Computed values

We ran HSE06 on Mo on In's site next to interstitial F in bixbyite In2O3 [Ia-3] (charge 0, spin 1, on the In site with 6 O at a mean 2.19 Å, about C1 symmetry, nucleus: In with 6 O at 2.13 to 2.23 Å, 3.4 Å from the atom with the most spin) (remark: the isotropic part lacks core polarization) and found that its Fermi contact hyperfine parameter a of ¹¹⁵In is 92.4 MHz and its anisotropic ¹¹⁵In hyperfine interaction constant b (A∥ = a + 2b) is 1.74 MHz.
When In on Zn's site next to Li on Zn's site in zinc-blende ZnSe [F-43m] (charge 0, atom: In with 4 Se at 2.55 to 2.60 Å, part of the defect) is calculated with HSE06 ΔSCF on r²SCAN geometries (remark: such values missed their lab check, which had only other elements), the In 3d XPS chemical shift vs. In on the Zn site (q = +1) is -0.38 eV.
When gaseous YCl3(AsH3) (name: (arsine)trichloroyttrium) is calculated with binary-encounter-Bethe (BEB) theory on G0W0 levels//ωB97X-D3(BJ) (remark: not checked against measurements), the total ionization cross section at an incident electron energy of 100 eV is 18.8 Å², the total ionization cross section at an incident electron energy of 200 eV is 14.3 Å², the total ionization cross section at an incident electron energy of 500 eV is 8.09 Å² and the total ionization cross section at an incident electron energy of 1000 eV is 4.83 Å².
When interstitial Si near the interface of SiO2 on Si3N4 (2.3 Å into the amorphous Si3N4 from interface 1, bonded to 2 N at charge +2, bonded to 1 N + 3 Si at charge -2) is calculated with TASK (remark: one site in one model; includes a wider rearrangement of the stack; the same calculation in HSE06 missed its lab check), the 0/-1 CTL referenced to the VBM of amorphous Si3N4 is 2.34 eV.
When an O atom (bonded to 3 Ga; 2.96 Å from the defect) at interstitial H (charge -1; as a hydroxyl; nearest metals Ga at 2.6 Å, In at 2.7 Å, Ga at 2.8 Å, Ga at 3.1 Å and Ga at 3.2 Å) in amorphous indium gallium oxide with an atomic In:Ga ratio of 1:5 is calculated with r2SCAN (remark: such values missed their lab check; a learned potential made the glass; metals trap two of the electrons, and in HSE06 such forms are almost never as stable as charge +1; includes a lasting rearrangement of the glass), the ¹⁷O C_Q is 6.31 MHz and the electric field gradient asymmetry parameter is 0.10.
We ran r²SCAN+rVV10 on the ligand transfer F* + Al(C2H5)3 → C2H5* + AlF(C2H5)2, which hands C2H5 to a top Al atom (originally bonded to 2 O and 2 F) on fluorinated α-Al2O3(0001) with 10.2 F/nm² (1.37 nm^2 surface supercell) (remark: not checked against measurements; the starting site has a lower form) and found that its most strongly bound state energy found, relative to the isolated reactants is -2.63 eV and its energy change from the most tightly bound state found to the separated products is 2.13 eV.
We ran PBEsol on an ordered alloy formed by replacing 1 out of every 16 W atoms with Cd in tungsten (W) [Im-3m] (neutral W15Cd supercell, space group Pm-3m, uniaxial tension along [100], transverse stresses relaxed) and found that its true tensile stress at 1% strain is 3.45 GPa, its true tensile stress at 2.5% strain is 8.16 GPa, its true tensile stress at 5% strain is 14.7 GPa, its true tensile stress at 7.5% strain is 19.3 GPa, its true tensile stress at 10% strain is 21.4 GPa and its true tensile stress at 12.5% strain is 21.9 GPa.
When the complex of TaHI4 with GeH3I formed when TaI5 and GeH4 exchange ligands in the gas phase (calculated as a singlet) is calculated with PBE0-D3(BJ)//ωB97X-D3(BJ) (remark: not checked against measurements), the enthalpy relative to the separated reactants at 298 K is -2.3 kJ/mol.
We ran DD-PBE0 on HSE06 geometries on the S_N-H_i complex in c-boron nitride (charge +1, spin 1/2, about Cs symmetry, nucleus: S with 4 B at 1.72 to 1.80 Å, part of the defect, 1.72 Å from the atom with the most spin) (remark: this charge is never the stable one) and found that its e²Qq/h of ³³S is -3.41 MHz and its spin density integrated over the atom's Voronoi cell is 0.035 electrons.
We ran r²SCAN on HSE06 geometries on the C_O-W_Hf complex in HZO (HfZrO4) [Pc] (polar orthorhombic phase, Hf and Zr in alternate (001) planes, charge -1, spin 1/2, on the O site with 1 Hf and 2 Zr at a mean 2.11 Å, about C1 symmetry, nucleus: C with 1 W at 1.79 Å and 2 Zr at 2.15 to 2.22 Å, part of the defect, 1.79 Å from the atom with the most spin) (remark: in a test radical the isotropic part was over 25% off the all-electron value) and found that its A_iso(¹³C) is -15.5 MHz and its anisotropic ¹³C HFC A_aniso (A∥ = A_iso + 2A_aniso) is 4.42 MHz.
We ran r2SCAN on cubic SiC (3C, F-43m) with 3.12% of the carbon atoms replaced by beryllium (1.5×10²¹ cm⁻³) (periodic array of neutral dopants, at the undoped r2SCAN lattice, lowest competing form, site symmetry 3m) (remark: not checked against measurements) and found that its energy relative to the preferred configuration with -42m site symmetry is 0.09 eV, its average first-shell distance around beryllium is 2.037 Å, its length of the shortest bond to beryllium is 2.026 Å, its max. Be NN distance is 2.072 Å, its Be off-center displacement is 0.05 Å and its supercell magnetic moment per dopant atom is 2 μB.
When the band of the Ga-O stretch of OH bonded to Ga (one mode per cell) at the reacting site after the step O-SiH2(NEt2)* + H2O → O-SiH2(OH)* + HNEt2 (earlier: SiH2(NEt2)2 binds at O-H and loses NEt2 as HNEt2) on amorphous InGaZnO4 with 6.9 OH per nm² (1.2 nm² cell) is calculated with rev-vdW-DF2 (remark: not checked against measurements; one small patch, and a learned potential made the glass; the product may have lower forms), the IR band intensity per simulation cell (electric field along the surface normal) is 12 km/mol.